DFT results

Task: estimate the DFT (PBEsol) result for Ca3SrNb2O9 [P-3m1] (remark: doubtful).
Answer: hole conductivity effective mass (directional harmonic mean) 1.820 m₀

Q: What does DFT (r2SCAN) give for rock-salt GeC [Fm-3m] (remark: doubtful: it includes the strain energy of another functional's geometry)?
A: The E_f is 1.2 eV/atom.

Task: estimate the HSE06@PBE result for SnC2O6 [C2].
Answer: calculated minimum direct energy gap 5.199 eV

Q: What does MACE-MPA-0+D3(BJ) (machine-learned potential) give for NaLiTaNbSe6 [R3]?
A: The E_f is -0.7 eV/atom.